Calculated properties

| formula | space group | theory | calculated Eg (direct) [eV] |
|---|---|---|---|
| PbHfO2S | P4/mmm, #123 | HSE06@PBE | 2.128 |